DFT results

Mg$_2$NiO$_3$ [C2/m, monoclinic], temperature: 300; Boltzmann equation in PET-OMat, on a structure that the potential relaxed and DFT didn't; phonon ⟨Γ/ω⟩ at 300 K (MLIP, BTE): 1.20 %; four-phonon scattering fraction for heat-carrying phonons at 300 K (BTE, MLIP): 6.3 %; mean free path above which phonons carry half of the heat at 300 K (Boltzmann transport, machine-learned potential): 58.1 nm
O$_5$Sr$_2$Ti$_2$ [P4$_2$/mmc, tetragonal], wavelength: 633, thickness: 10; r²SCAN; polarised reflectance contrast ΔR at 633 nm: 7 points; mean absorption cross section per unit volume of a small sphere in water at wavelengths from 400 to 700 nm: 3.5 μm² per μm³; mean absorption cross section per unit volume of a small sphere in water at wavelengths from 700 to 1350 nm: 26.3 μm² per μm³; mean interband contribution to Im ε between 800 and 2500 nm: 0.7
LaO$_6$SbTi [P312, trigonal]; r²SCAN; net magnetization: 0.00 μ_B/atom
marcasite ruthenium diphosphide; strained cells' levels (r2SCAN, without spin-orbit coupling); DP constant for holes: 2.0 eV